Compound; System; Method; Remark; Result
free-standing (100) slab of monoclinic (P21/c) HfO2 with 6 cation layers; HCl coverage of 1 per 27 Å² on each side; r2SCAN+rVV10; not checked against measurements; "mean cation Bader charge in cation layer 1 (counted from the surface, mean of both faces) 2.60 e; mean cation Bader charge in cation layer 2 (counted from the surface, mean of both faces) 2.65 e; mean cation Bader charge in cation layer 3 (counted from the surface, mean of both faces) 2.65 e"
unsupported 5-cation-layer (111) slab cleaved from ferroelectric o-ZrO2 (Pca21); polar axis: c, adsorbed H2O: 6 per face, cell area: 46 Å²; r2SCAN+rVV10; not checked against measurements; "mean cation Bader charge in cation layer 1 (counted from the polarization's positive face) 2.69 e; mean cation Bader charge in cation layer 2 (counted from the polarization's positive face) 2.68 e; mean cation Bader charge in cation layer 3 (counted from the polarization's positive face) 2.68 e; mean cation Bader charge in cation layer 4 (counted from the polarization's positive face) 2.68 e; mean cation Bader charge in cation layer 5 (counted from the polarization's positive face) 2.69 e"
freestanding (100)-oriented antipolar Pbca Hf0.5Zr0.5O2 thin film with a thickness of 6 cation layers; Miller indices referred to a 10.0 × 5.2 × 5.1 Å cell, alternating Hf and Zr planes, 2 H2O adsorbed per 27 Å² cell on each surface; r2SCAN+rVV10; not checked against measurements; "mean cation Bader charge in cation layer 1 (counted from the surface, mean of both faces) 2.68 e; mean cation Bader charge in cation layer 2 (counted from the surface, mean of both faces) 2.67 e; mean cation Bader charge in cation layer 3 (counted from the surface, mean of both faces) 2.67 e"